Calculated properties

formula & space group & system & functional & result \\
\hline
Sc2InN3 & C2/m & +2.4% biaxial strain in the (001) plane & DFT-PBE & distance from In to its farthest first-shell neighbor 2.401 Å; ε$_{zz}$ (z normal to the (001) plane) -1.706 % \\
AuIn$_2$Sn$_2$ & #41 & +4.5% biaxial strain in the (001) plane & DFT-PBEsol & distance from In to its farthest first-shell neighbor 3.529 Å; ε$_{zz}$ (z normal to the (001) plane) -7.475 % \\
InAlPSb & #25 & +1.5% biaxial strain in the (010) plane & DFT-r2SCAN & distance from In to its farthest first-shell neighbor 2.792 Å; ε$_{zz}$ (z normal to the (010) plane) -0.897 % \\
In2GaAlAs4 & Pmm2 & -0.8% biaxial strain in the (100) plane & DFT-PBEsol & distance from In to its farthest first-shell neighbor 2.606 Å; ε$_{zz}$ (z normal to the (100) plane) 0.561 % \\
BaSrIn$_2$O$_5$ & #9 & +0.5% uniaxial strain along [100] & DFT-PBE & distance from In to its farthest first-shell neighbor 2.366 Å; mean strain normal to the load axis -0.168 % \\
ScInYGaN$_4$ & #10 & +1.6% uniaxial strain along [100] & DFT-PBEsol & distance from In to its farthest first-shell neighbor 2.437 Å; mean strain normal to the load axis -0.317 % \\
In$_2$Al$_2$AsSb$_3$ & #25 & -0.8% biaxial strain in the (100) plane & DFT-PBEsol & distance from In to its farthest first-shell neighbor 2.786 Å; ε$_{zz}$ (z normal to the (100) plane) 0.577 % \\
ordered In$_{0.75}$Al$_{0.25}$N & #7 & +2% biaxial strain in the (001) plane & DFT-r2SCAN & distance from In to its farthest first-shell neighbor 2.246 Å; ε$_{zz}$ (z normal to the (001) plane) -1.596 % \\
indium monobismuthide (InBi) & #59 & - & DFT-PBEsol & distance from In to its farthest first-shell neighbor 3.371 Å \\
AuAg$_9$In$_2$ & #65 & +1.6% uniaxial strain along [100] & DFT-r2SCAN & distance from In to its farthest first-shell neighbor 2.996 Å; mean strain normal to the load axis -0.539 % \\
In2Ga3P4As & Imm2 & -0.8% biaxial strain in the (010) plane & DFT-PBE & distance from In to its farthest first-shell neighbor 2.551 Å; ε$_{zz}$ (z normal to the (010) plane) 0.468 % \\
Y$_2$ScInN$_4$ & #8 & +1% biaxial strain in the (001) plane & DFT-PBEsol & distance from In to its farthest first-shell neighbor 2.497 Å; ε$_{zz}$ (z normal to the (001) plane) -0.777 % \\
Ni$_2$InSb & #4 & at 8 GPa & DFT-PBE & distance from In to its farthest first-shell neighbor 3.180 Å; volumetric strain -6.864 % \\
InAl2N3 & Cmc21 & -1.5% uniaxial strain along [001] & DFT-r2SCAN & distance from In to its farthest first-shell neighbor 2.155 Å; mean strain normal to the load axis 0.339 % \\
In$_3$Sn & #65 & +1.5% biaxial strain in the (010) plane & DFT-PBE & distance from In to its farthest first-shell neighbor 3.661 Å; ε$_{zz}$ (z normal to the (010) plane) -1.424 % \\
In$_2$AlGaP$_3$As & #25 & at 1 GPa & DFT-PBE & distance from In to its farthest first-shell neighbor 2.621 Å; volumetric strain -1.472 % \\